compound; system; functional; remark; isotropic ²⁹Si hyperfine parameter A_iso [MHz]; A_dip(²⁹Si) (A∥ = A_iso + 2A_dip) [MHz]
Si-I; substitutional cobalt, charge 0, spin 1/2, about C3v symmetry, nucleus: Si with 4 Si at 2.35 to 2.38 Å, 3.81 Å from the atom with the most spin, mean of 6 alike; r2SCAN on HSE06 geometries; "not fully relaxed; may be spin-contaminated; the isotropic part lacks core polarization"; 3.31; 1.10